Simulation summary

Ge2NI (space group Pmn2_1) by DFT-PBE → electron effective mass m* 0.34 mₑ
Pd2GeSi (space group Pmc2_1), (010) facet, film 6.3 angstroms in thickness by DFT-PBE → mean distance to the closest neighbouring atom 2.439 Å, slab thickness between the outermost nuclei 5.108 Å, minimum nearest-neighbour distance 2.360 Å
VOBr (space group Pmmn), sheet, 1 layer by PBE+D3(BJ) → cleavage energy 0.29 J m-2
GaAlSb2 (space group R3m), (11-20) facet, film 8.7 angstroms in thickness by DFT-PBEsol → mean distance to the closest neighbouring atom 2.648 Å, slab thickness between the outermost nuclei 7.182 Å, minimum nearest-neighbour distance 2.629 Å
Ta3ZrNb2N3 (space group Cm) by MACE-MPA-0 (machine-learned potential) → ΔHf -0.95 eV atom⁻¹
NiSi2 (space group Fm-3m), Au substituting for Ni, 1 in 8 by SCAN → DOS within ~0.4 eV of EF 0.301 states/eV per atom
Ga2Al2SbAs3 (space group P3m1) by PET-MAD-S 1.6 (machine-learned potential) → ΔHf -0.44 eV atom⁻¹
RuFe2Ni (space group P4/mmm), (110) facet, film 8.4 angstroms in thickness by DFT-PBE → net magnetization 1.66 μ_B/atom
stannite-type CZTSe, Hg atom occupying a Cu lattice site (Hg_Cu), 1 in every 8 substituted by MACE-MPA-0 (machine-learned potential) → substitution energy E_sub 0.46 eV
Co2FeAl (space group P4/mmm) by EAM (force field) → lowest optical phonon frequency at Γ (imaginary shown as negative) 188.2 1/cm
wurtzite AlP (space group P63mc), (11-20) surface, 9.7 Å film by optB86b-vdW → ionization energy 5.93 eV
CaMgTe2 (space group P3m1) by PET-OMAD-S (machine-learned potential) → C44 3.37 GPa, isotropic Poisson ratio (VRH) 0.415, speed of sound (longitudinal, polycrystalline) 3.080 km/s, S-wave velocity of the polycrystalline material 1.174 km/s, Debye temperature ΘD from the average sound velocity 117.9 K